We ran transition-state theory on rev-vdW-DF2//r2SCAN+rVV10 on (cyclopentadienyl)tris(dimethylamido)hafnium adsorbed on a full inhibitor layer of benzenethiol (bound by PhSH → C6H5S* + ½ H2; 2.0 per nm²), less one molecule per cell, on clean tungsten (110) surface (A = 1.48 nm² per cell) (remark: not checked against measurements; with estimated vibrations) and found that its Arrhenius activation energy of molecular desorption at 250 °C is 2.08 eV, its 150 °C rate constant for desorption as the intact molecule, as log10(k/s⁻¹) is -0.8, its 250 °C rate constant for desorption as the intact molecule, as log10(k/s⁻¹) is 3.9 and its 350 °C rate constant for desorption as the intact molecule, as log10(k/s⁻¹) is 7.1. We ran r2SCAN+rVV10 on the reaction WCl4* + H2 → WHCl3* + HCl on non-crystalline SiO$_2$ with 4.1 OH nm⁻², on which O-H* + WCl$_5$ → O-WCl$_4$* + HCl has taken place (A = 1.45 nm² per cell) (remark: one patch of a glass that a learned potential made; the precursor's own reaction is doubtful; the slab has a lower form) and found that its newly formed W-H bond length in the product is 1.71 Å. We ran transition-state theory on rev-vdW-DF2//r2SCAN+rVV10 on dicarbonyl(cyclopentadienyl)(ethyl)ruthenium adsorbed on a full inhibitor layer of acetylacetone (enol) (bound by Hacac → C5H7O2* + ½ H2; 3.4 per nm²), less one molecule per cell, on bare TiN(100) slab (1.78 nm² surface unit cell, gas-phase pressure of 10 Pa) (remark: not checked against measurements; its electronic state is in doubt; with estimated vibrations) and found that its lg θ$_{eq}$ for molecular adsorption at 250 °C, with no reactions considered is -11.7. We ran transition-state theory on optB88-vdW//r2SCAN+rVV10 on MoO2Cl2 adsorbed on a full inhibitor layer of (dimethylamino)trimethylsilane (bound by SiMe3(NMe2) → SiC3H9* + C2H6N*; 1.1 per nm²), less one molecule per cell, on Ru(0001) with a (2×2) overlayer of 0.25 ML O in hcp hollow sites (1.76 nm² surface unit cell, gas-phase pressure of 10 Pa) (remark: not checked against measurements; with estimated vibrations) and found that its lg θ$_{eq}$ for molecular adsorption at 400 °C, with no reactions considered is 0.0. We ran rev-vdW-DF2//r2SCAN+rVV10 on the reaction Ru(EtCp)2 → C14H17Ru* + H* (by C-H scission; Ru(EtCp)2 = bis(ethylcyclopentadienyl)ruthenium) at a full inhibitor layer of butanoic acid (bound by nPrCOOH → C4H7O2* + ½ H2; 6.1 per nm²) on clean copper (111) surface (A = 1.48 nm² per cell) (remark: not checked against measurements; a surface atom is drawn up, over an unknown barrier; from a constrained structure, not a true saddle) and found that its energy of the transition state with respect to the separated reactants is 3.70 eV, its barrier height measured from the adsorbed state is 4.14 eV and its change in transition-state energy on inhibition, inhibited minus uninhibited, most favourable site on each surface is 3.36 eV. When the reaction HfCl4 → HfCl3* + Cl* at a full inhibitor layer of pinacolborane (bound by HBpin + H* → BC6H12O2* + H2; 3.3 per nm²), less one molecule per cell, on amorphous HfO$_2$ with 6.7 OH/nm² (A = 1.19 nm² per cell) is calculated with r2SCAN+rVV10 (remark: not checked against measurements; one patch of a glass that a learned potential made; the top may be a constrained point on the way into the layer), the energy of the transition state with respect to the separated reactants is -0.59 eV and the change in transition-state energy on inhibition, inhibited minus uninhibited, most favourable site on each surface is 1.68 eV. We ran rev-vdW-DF2//r2SCAN+rVV10 on the reaction Si-H* + MoCl5 → Si-Cl* + MoHCl4 on β-Si$_3$N$_4$(0001) with Si-H and NH surface densities of 6.0 and 6.0 nm⁻² (A = 1.50 nm² per cell) (remark: r2SCAN+rVV10 missed its lab check on barriers) and found that its energy of the transition state with respect to the separated reactants is 0.41 eV.